Relaxed structures from a DFT study of the aqueous cleavage of the Ge-O bond of Ge(OH)3-OSiH3 (a cluster model of SiGe's oxide) by OH⁻; 6 further explicit waters

They can include metastable forms and fragments. Learned potentials proposed many of the starting structures.

The reactants' complex (1 Ge, 19 H, 11 O and 1 Si atoms, charge -1, singlet), relaxed in B3LYP-D4 in a continuum of water:
32
pbc="F F F"
O 0.013 1.196 -0.292
Ge -1.404 0.226 -0.131
O -1.06 -1.526 0.107
O -2.508 0.658 1.197
O -2.475 0.352 -1.56
Si -2.291 0.399 -3.193
O -0.924 0.52 3.44
O 2.596 -0.624 1.944
O 0.812 -2.314 -1.714
O 2.182 -0.167 -0.789
O 0.155 -1.907 2.516
O 0.019 3.137 -2.104
O 1.113 1.82 2.086
H 1.355 0.401 -0.639
H -0.411 -1.869 -0.562
H -2.018 0.637 2.06
H -0.868 0.226 -3.578
H -3.09 -0.695 -3.801
H -2.784 1.697 -3.716
H -0.199 1.073 3.055
H -0.603 -0.396 3.288
H 1.797 -1.15 2.168
H 1.267 -3.132 -1.464
H 1.432 -1.583 -1.46
H 2.786 0.364 -1.328
H 2.554 -0.52 0.967
H -0.312 -1.87 1.642
H 0.05 -2.814 2.84
H 0.005 2.395 -1.43
H 0.379 2.733 -2.906
H 1.746 1.074 2.159
H 0.687 1.658 1.198

The products' complex (1 Ge, 19 H, 11 O and 1 Si atoms, charge -1, singlet), relaxed in B3LYP-D4 in a continuum of water:
32
pbc="F F F"
O 1.04 1.843 0.789
Ge 1.879 1.338 -0.701
O 0.78 1.434 -2.082
O 3.268 2.407 -1.001
O -1.164 -0.286 -1.648
Si -2.428 -0.423 -2.649
O 2.63 -0.258 -0.54
O -1.024 -1.966 0.489
O 1.02 0.346 3.06
O -1.566 1.448 0.414
O -1.637 -0.239 2.647
O 0.986 -1.916 -2.323
O 1.575 -1.794 1.36
H 0.045 1.762 0.662
H 0.01 0.788 -1.963
H 2.999 3.315 -1.215
H -2.257 -1.536 -3.632
H -3.702 -0.696 -1.916
H -2.656 0.819 -3.45
H 2.243 -0.814 0.201
H -1.384 -1.448 1.238
H -1.089 -1.359 -0.296
H 1.144 0.972 2.303
H 1.469 0.741 3.822
H -1.751 0.891 1.2
H -1.473 0.806 -0.341
H -0.734 -0.025 2.981
H -2.223 -0.24 3.418
H 1.694 -1.454 -1.836
H 0.188 -1.376 -2.107
H 0.652 -1.922 1.019
H 1.465 -1.157 2.098

An intermediate (1 Ge, 19 H, 11 O and 1 Si atoms, charge -1, singlet), relaxed in B3LYP-D4 in a continuum of water:
32
pbc="F F F"
O -0.189 1.233 -1.4
Ge 1.255 0.414 -0.639
O 2.909 1.137 -0.859
O 1.355 -0.639 -2.199
O 0.988 1.549 0.877
Si 2.038 2.338 1.846
O 1.137 -1.076 0.392
O -1.391 0.87 2.098
O -2.808 -0.842 0.44
O -0.891 -2.035 -2.905
O -0.923 -2.782 -0.193
O 0.428 -0.927 3.113
O -2.528 0.14 -2.172
H -0.46 1.951 -0.806
H 3.325 0.771 -1.655
H 2.029 -1.328 -2.094
H 2.621 3.542 1.195
H 1.297 2.792 3.055
H 3.16 1.471 2.297
H 1.003 -0.885 1.347
H -0.611 1.19 1.585
H -1.894 0.291 1.476
H -2.879 -0.428 -0.447
H -2.182 -1.591 0.285
H -0.063 -1.53 -2.694
H -1.593 -1.357 -2.817
H -0.984 -2.671 -1.17
H -0.146 -2.217 0.042
H -0.292 -0.282 2.9
H 0.999 -0.466 3.746
H -3.037 0.773 -2.698
H -1.673 0.594 -1.946

An intermediate (1 Ge, 19 H, 11 O and 1 Si atoms, charge -1, singlet), relaxed in B3LYP-D4 in a continuum of water:
32
pbc="F F F"
O -0.031 -0.989 1.821
Ge 0.368 0.751 1.876
O 1.722 1.373 2.879
O -0.355 1.847 0.647
O -0.877 1.144 3.165
Si -2.319 0.462 3.516
O 1.932 0.28 0.443
O -0.089 0.848 -3.198
O 1.388 -1.459 -3.021
O -1.99 0.438 -1.207
O 1.428 2.192 -1.446
O -1.44 -2.265 -1.002
O 1.126 -1.94 -0.439
H 0.367 -1.445 1.03
H 2.557 1.253 2.4
H 0.265 2.082 -0.081
H -2.169 -0.8 4.29
H -3.095 1.42 4.346
H -3.108 0.157 2.292
H 1.963 0.937 -0.29
H -0.825 0.706 -2.555
H 0.409 -0.008 -3.194
H 1.301 -1.686 -2.041
H 0.994 -2.209 -3.49
H -1.832 -0.528 -1.069
H -1.495 0.887 -0.488
H 1.833 3.003 -1.786
H 0.915 1.778 -2.195
H -1.865 -2.661 -0.227
H -0.463 -2.225 -0.772
H 1.701 -0.641 0.011
H 1.682 -2.701 -0.215
